Calculated properties

At the DFT-r2SCAN level, Hf$_3$ZnO in Cmcm shows a K$_0$ of 161 GPa.

At the DFT-r2SCAN level, a dilute Ir solute in ScHfN2 in R-3m shows a solution energy of Ir of 3.65 eV, an enthalpy of solution of Ir at saturation of 3.98 eV and a change in supercell volume due to one Ir atom of 16.9 Å^3.

According to GW (G0W0 from r2SCAN), La$_3$YTi$_4$O$_{14}$ in R-3m has a calculated E$_{gap}$ of 4.74 eV.

At the HSE06 (on a learned potential's structures, which DFT didn't relax again where its forces were small, with any size correction from that potential's own relaxations, and in HSE06's lattice) level, Sr$_2$GaTaO$_6$ in I4/m (remark: here with no correction for the supercell's size) shows an energy barrier for interstitial hydrogen migration in three dimensions with the HSE06 hybrid functional of 0.685 eV.

According to BEEF-vdW, on RPBE's structures, the (001) surface of VMo in Cmmm (slab: large) has a BEEF-vdW nitrogen adsorption energy E$_{ads}$ of -2.30 eV, a BEEF-vdW oxygen adsorption energy E$_{ads}$ of -2.78 eV and an E$_{ads}$(N) − E$_{ads}$(O) (BEEF-vdW) of 0.48 eV.

At the HSE06 (on a learned potential's structures, which DFT didn't relax again where its forces were small, with any size correction from that potential's own relaxations, and in HSE06's lattice) level, Ba2Zr7O16 in R-3 shows a HSE06 hybrid-functional diffusion barrier of oxygen vacancies along the easiest route of 1.35 eV.

According to DFT-r2SCAN, Ti2FeCoSb2 in R3m has a site magnetic moment (max.) of 1.85 Bohr magnetons, a saturation magnetisation μ_0M_s of 0.11 T, an abs(P(E$_F$)) of 95 % and a lowest energy among non-FM spin configurations, referenced to FM of 7 meV per magnetic atom.

According to DFT-r2SCAN, Co$_3$Pb$_5$Si in C2/m has a shear modulus of 35 GPa and a Young's modulus of elasticity of 91 GPa.

According to the study of doping limits (r2SCAN+rVV10, against HSE06's band edges), Sr$_3$GeS$_4$ in Pmn2$_1$ has an n-type doping limit below the CBM of 1.38 eV and a p-type Fermi level limit above E$_v$ of 0.28 eV.

According to r2SCANh, TiV$_2$O$_7$ in Pa-3 has a calculated E$_{gap}$ of 3.23 eV.

At the DFT-HSE06 level, CdAlSbTe in R3m shows a valence-band N$_v$*K* at the HSE06 level of 1.0, a smallest principal hole effective mass (HSE06) of 0.26 m0, a maximum effective mass of holes over all directions with the HSE06 hybrid functional of 1.00 m0, a minimum vertical separation between the two highest valence bands near the VBM (HSE06) of 0.09 eV, an assured valence-band Fermi surface complexity factor N$_v$*K* from HSE06 of 1.0 and an assured m*$_{DOS}$,h (HSE06) of 0.35 m0.

At the DFT-r2SCAN level, TmMn$_4$Al$_8$ in I4/mmm (remark: 4f moments left out) shows a site magnetic moment (max.) of 2.69 Bohr magnetons, a saturation magnetisation μ_0M_s of 0.00 T, an abs(P(E$_F$)) of 0.00 % and a lowest energy among non-FM spin configurations, referenced to FM of -28 meV per magnetic atom.

At the DFT (LDA) level, YIrSi in Pnma shows a K$_0$ of 164 GPa.

According to DFT-r2SCAN, the (116) surface of ZrFe2Si2 in I4/mmm (no spin) has a work function of 4.35 eV.

According to DFT-r2SCAN, NaLaOsH$_6$ in F-43m has a shear modulus of 36 GPa and a Young's modulus of elasticity of 90 GPa.

At the DFT-r2SCAN level, Sc$_2$CuAl$_3$ in P6$_3$/mmc shows a weighted surface energy of the Wulff shape of 1.54 J/m^2, a proportion of the equilibrium particle surface occupied by the dominant facet type of 31 %, a flatness of the Wulff polyhedron of 1, an elongation of the equilibrium morphology of 1.09, a sphericity Ψ of the equilibrium particle shape of 0.98 and a formation energy of a 5 nm nanoparticle of -0.311 eV atom⁻¹.

At the DFT-PBEsol level, the (112) surface plane of CrB-type HfAl shows an E$_{surf}$ of 2.03 J/m^2.

According to DFT-r2SCAN, Mn$_6$Rh$_5$Ga in Cmmm has a mean atomic volume of 13.8 Å³/atom.

According to DFT-r2SCAN, ordered Ta$_{0.75}$Nb$_{0.25}$C in P-6m2 has a calculated E$_{gap}$ of 0.00 eV.

According to DFT-r2SCAN, TbHoCo$_4$ in F-43m (remark: 4f levels left out) has a calculated E$_{gap}$ of 0.00 eV.

According to DFT-r2SCAN, HoPtSb in F-43m has a crystal density of 11.40 g/cm^3 and a formation energy with respect to competing phases of -194 meV/atom.

At the r2SCAN+rVV10 level, a neutral Cd vacancy in Cd3ZnSe4 in P-43m (Cd-rich) shows a formation enthalpy of 3.63 eV.

According to DFT-r2SCAN, the (40-1) surface plane of NbW$_4$ in C2/m (remark: on (40−1), O next to Nb and W, H to W) has an E$_a$(H$_2$O* dissociation, r2SCAN) of 0.47 eV and an energy of the H$_2$O dissociation transition state with the r2SCAN functional of -0.359 eV.

At the r2SCAN+rVV10 level, a $\mathrm{P_{i}}$ center in Sc$_6$Sb$_5$Te in C2/m shows a change in cell volume induced by one extra phosphorus atom of 30.5 Å^3 and a change in the cell's net magnetic moment due to a single phosphorus interstitial of 0.00 Bohr magnetons.